{"compound": "BaNiF6", "space_group": "R-3m", "system": "+1.5% biaxial strain in the (0001) plane", "method": "LDA", "directional harmonic mean hole mass ⟨1/m_h*⟩⁻¹ [m_e]": 4.828, "strain energy [meV/atom]": 2.730, "⟨σ_∥⟩ (tension positive) [GPa]": 2.179}
{"compound": "SrO₂", "space_group": "No. 15", "system": "+1.5% shear strain between [010] and [001]", "method": "M06-SX", "remark": "doubtful: the differences between the cells may be largely numerical noise or rounding", "directional harmonic mean hole mass ⟨1/m_h*⟩⁻¹ [m_e]": 1.577}
{"compound": "PbSiCl₆", "space_group": "No. 225", "method": "PBEsol+D3", "remark": "doubtful", "directional harmonic mean hole mass ⟨1/m_h*⟩⁻¹ [m_e]": 1.567}
{"compound": "Sn₃P₄", "space_group": "No. 215", "system": "-0.8% biaxial strain in the (111) plane", "method": "r2SCAN", "directional harmonic mean hole mass ⟨1/m_h*⟩⁻¹ [m_e]": 0.399, "median optical transition energy E_med [eV]": 3.826, "strain energy [meV/atom]": 1.256, "⟨σ_∥⟩ (tension positive) [GPa]": -0.969}
{"compound": "Mg3Zn3S4Se2", "space_group": "P3m1", "method": "PBEsol", "directional harmonic mean hole mass ⟨1/m_h*⟩⁻¹ [m_e]": 0.434}
{"compound": "Ba₂TlNbO₆", "space_group": "No. 148", "method": "HSE06", "remark": "doubtful", "directional harmonic mean hole mass ⟨1/m_h*⟩⁻¹ [m_e]": 0.678}
{"compound": "Kr", "space_group": "No. 229", "method": "HSE06+D3", "remark": "doubtful", "directional harmonic mean hole mass ⟨1/m_h*⟩⁻¹ [m_e]": 2.970}
{"compound": "Ga3Sc5N7P", "space_group": "P3m1", "method": "LAK", "directional harmonic mean hole mass ⟨1/m_h*⟩⁻¹ [m_e]": 3.275}
{"compound": "brannerite-type ZnV₂O₆", "method": "vdW-DF-cx", "directional harmonic mean hole mass ⟨1/m_h*⟩⁻¹ [m_e]": 1.242}
{"compound": "Bi₄P₂Se₃", "space_group": "No. 164", "method": "r2SCAN+D3(BJ)", "directional harmonic mean hole mass ⟨1/m_h*⟩⁻¹ [m_e]": 0.223}
{"compound": "BaHSeI", "space_group": "No. 186", "method": "LAK", "directional harmonic mean hole mass ⟨1/m_h*⟩⁻¹ [m_e]": 1.955}
{"compound": "C₇H₆Cl₄N₂O₂", "space_group": "No. 9", "system": "at 4 GPa", "method": "rVV10", "remark": "doubtful: two programs disagree under rVV10", "directional harmonic mean hole mass ⟨1/m_h*⟩⁻¹ [m_e]": 5.277}
{"compound": "C₁₀H₂₂Cl₄Se₂Sn", "space_group": "No. 15", "system": "at 1 GPa", "method": "rVV10", "remark": "doubtful", "directional harmonic mean hole mass ⟨1/m_h*⟩⁻¹ [m_e]": 5.197}
{"compound": "La₂MoO₆", "space_group": "No. 121", "method": "PBEsol", "remark": "doubtful", "directional harmonic mean hole mass ⟨1/m_h*⟩⁻¹ [m_e]": 2.112}
{"compound": "FeC₄O₄", "space_group": "No. 72", "system": "-1% uniaxial strain along [100]", "method": "MS-PBEl", "directional harmonic mean hole mass ⟨1/m_h*⟩⁻¹ [m_e]": 3.423}
{"compound": "PbCd₂S₃", "space_group": "No. 156", "method": "r2SCAN", "directional harmonic mean hole mass ⟨1/m_h*⟩⁻¹ [m_e]": 0.852}
{"compound": "Ga₄Te₂SeS", "space_group": "No. 160", "method": "r2SCAN+rVV10", "directional harmonic mean hole mass ⟨1/m_h*⟩⁻¹ [m_e]": 0.307}
{"compound": "MgGeO₃", "space_group": "No. 11", "system": "at 2 GPa", "method": "r2SCAN+D3(BJ)", "remark": "doubtful", "directional harmonic mean hole mass ⟨1/m_h*⟩⁻¹ [m_e]": 3.997}
{"compound": "KLaTi₂O₆", "space_group": "No. 38", "system": "on the lattice of KLaZr2O6", "method": "BLYP", "directional harmonic mean hole mass ⟨1/m_h*⟩⁻¹ [m_e]": 1.473}
{"compound": "TeSO4", "space_group": "C2/c", "system": "at 8 GPa", "method": "HSE06+D3", "remark": "doubtful", "directional harmonic mean hole mass ⟨1/m_h*⟩⁻¹ [m_e]": 1.580}
{"compound": "LiCd₂AlSe₄", "space_group": "No. 82", "method": "r2SCAN", "directional harmonic mean hole mass ⟨1/m_h*⟩⁻¹ [m_e]": 0.472, "polycrystalline shear modulus in the Voigt-Reuss-Hill approximation [GPa]": 17.85, "VRH-averaged elastic modulus E [GPa]": 47.37, "c11 [GPa]": 60.83, "c12 [GPa]": 39.94}
{"compound": "Sn₂H₂Cl₄", "space_group": "No. 14", "method": "rev-vdW-DF2", "remark": "doubtful", "directional harmonic mean hole mass ⟨1/m_h*⟩⁻¹ [m_e]": 2.449}
{"compound": "SnPb₃SSe₃", "space_group": "No. 107", "method": "BLYP", "directional harmonic mean hole mass ⟨1/m_h*⟩⁻¹ [m_e]": 0.278, "median optical transition energy E_med [eV]": 2.517}
{"compound": "BaHf₄O₉", "space_group": "No. 59", "method": "r2SCAN", "remark": "doubtful", "directional harmonic mean hole mass ⟨1/m_h*⟩⁻¹ [m_e]": 9.156}